First-principles data

According to HSE06@PBE, the (11-20) wurtzite MgTe surface (thickness t = 20.5 Å) has an electron affinity of 2.97 eV.

According to MACE-MPA-0 (machine-learned potential), an isolated sheet of As2Sb2SeTe4S has an E_mix (reference: As2Sb2SeTe5 and As2Sb2SeS5 sheets of the same type) of 11.35 meV per atom.

At the PET-OMat-S (machine-learned potential) level, the (100) CoZrP2 surface [P4/nmm] (thickness t = 3.6 Å) shows a surface energy of 1.47 J m-2.

At the PBE level, Mg4CdS5 [R3m] shows a softest optical mode frequency at q = 0 (negative if unstable) of 37.14 1/cm.

At the PBEsol level, a neutral Zn vacancy (site 1 of 4) in MgZn4O5 [Cm] (30-atom cell) shows a net spin magnetic moment per cell of 1.959 Bohr magnetons and a largest local magnetic moment (spin contribution) of 0.228 Bohr magnetons.

According to MACE-MPA-0 (machine-learned potential), a neutral Nb vacancy (site 1 of 2) in TiNb2TaC4 [P2/m] (32-atom cell, from the pure elements) has an E_f of 5.24 eV.

According to PBE+D3(BJ), the V_{S}^0 defect (site 2 of 2) in Pt3S2Se4 [P3m1] (36-site supercell) has an average displacement of first-nearest-neighbor atoms away from the defect site of 0.032 Å and a maximum atomic displacement in the host lattice of 0.122 Å.

According to r2SCAN+D3(BJ), an isolated sheet of Bi2Sb2SeTeS4 (remark: doubtful) has an electron affinity of 4.70 eV.

At the PBE level, the (0001) rhombohedral Bi surface (thickness t = 7.7 Å) shows a density of states within about 0.2 eV of the Fermi energy of 0.125 states/eV per atom.

According to PET-MAD-S 1.6 (machine-learned potential), MgIn [R-3m] has a GH of 17.28 GPa, a polycrystalline Young's modulus (Hill) of 45.83 GPa, a C11 of 59.68 GPa, a C12 of 28.04 GPa, a C13 of 38.21 GPa and a C33 of 74.18 GPa.

At the SevenNet-l3i5+D3(BJ) (machine-learned potential) level, the N_{O} defect (site 3 of 4) in LuScSi2O7 [C2] (1 in every 21 substituted) shows a substitution energy of 5.18 eV.

According to MACE-MPA-0 (machine-learned potential), the (100) In4AlP4Sb surface [I-4] (thickness t = 4.7 Å) has a surface energy of 0.81 J m-2.

At the SevenNet-0 (machine-learned potential) level, Al3InC2O2 [P3m1] shows a ΔHf of -0.92 eV/atom.

At the LDA level, Ba4Zr3PbO12 [Im-3m] shows a mixing energy relative to BaZrO3 and BaPbO3 in the Pm-3m structure of -11.30 meV per atom.

According to HSE06@PBE, the Te_{Se}^0 defect in a sheet of MoSeTe (36-site supercell) (remark: doubtful) has an electron affinity of 3.74 eV.

According to r²SCAN, the V_{P}^0 defect in chalcopyrite MgSiP2 (supercell size: 32 atoms, reference: pure elements) (remark: doubtful: it includes the strain energy of another functional's geometry) has an E_f of 3.32 eV.

According to MACE-MPA-0 (machine-learned potential), RbK2AgCr2O8 [P-3m1] has a mixing energy relative to K3AgCr2O8 and Rb3AgCr2O8 in the P-3m1 structure of -2.114 meV per atom.

At the LDA level, CoBr2Cl [Cmcm] shows an average electron effective mass of 1.10 m_0.

At the PW91 level, the (0001) ScHf3 surface [P63/mmc] (thickness t = 5.0 Å) shows a workfunction of 4.02 eV.

At the PET-OMAD-S (machine-learned potential) level, Sn2Pb2P2BrCl [P2/m] shows a S-wave velocity of the polycrystalline material of 1.634 km s⁻¹ and a Debye temperature derived from elastic moduli of 182.2 K.

At the PBEsol level, Sn3CSi8 [Cm] shows a mean bond length at the Sn site for 4-fold coordination of 2.576 Å and a mean bond length at the C site for 4-fold coordination of 2.019 Å.

At the rigid-ion Morse (force field) level, the (100) rutile-type ZrO2 surface [P42/mnm] (thickness t = 4.9 Å) shows a surface energy of 2.48 J m-2. When ZrO2 (monoclinic, P21/c) is measured, the mean surface energy is 3.4 J/m² (surface enthalpy, anhydrous surface, averaged over facets, calorimetry on nanoparticles).

According to r²SCAN, D019 MoCo3 has a density of states within about 0.2 eV of the Fermi energy of 0.670 states/eV per atom, a spin polarization ratio near the Fermi energy of 25.73 % and a largest local magnetic moment (spin contribution) of 0.830 Bohr magnetons.

According to PBEsol, ZrTi2N3 [P-3m1] has a density of states within about 0.2 eV of the Fermi energy of 0.355 states/eV per atom.